Calculated properties

At the DFT-r2SCAN level, wurtzite ZnO with S on 4.17% of the anion sites (stress-free, Zn48O46S2 cell) (remark: the same calculation in r2SCAN+rVV10 missed its lab check) shows an ε∞ perpendicular to c of 4.40 and an ε∞ parallel to c of 4.51.
According to r2SCAN ΔSCF on r2SCAN+rVV10 geometries, a surface Hf atom (bonded to 6 O, and to 2 O of the adsorbate; 1.6 Å below the adsorbate-free surface's top heavy atom) beside the adsorbed product of the step O-Hf(NEtMe)3* + O3 → O-Hf(NEtMe)2(NMeCHMe-OOOH)* (earlier: Hf(NEtMe)4 binds at O-H and loses NEtMe as HNEtMe) on hydroxylated monoclinic HfO2(-111) surface (2.3 terminal OH/nm², 2.3 bridging OH/nm²) (surface coverage 0.76 nm⁻²) (remark: its lab check passed, but had no case like this; the product may have lower forms; less sure for a transition metal in a compound) has a Hf 4f7/2 core-level shift with respect to the substrate line of 0.28 eV, an initial-state contribution to the Hf 4f7/2 core-level shift relative to the substrate peak of 0.23 eV and a Hf 4f7/2 final-state shift vs. the substrate line of 0.05 eV.